Calculated properties

Formula; Symmetry; System; Functional; Result
hexagonal AlP3Sb2; P-6m2; on the lattice of Sb2GaP3; WC; DOS within ~0.2 eV of E_F 0.318 states/eV per atom
trigonal AlN2W; P3m1; -; DFT (PBE); "DOS within ~0.2 eV of E_F 0.684 states/eV per atom; average Fermi velocity 2.367 10⁵ m/s"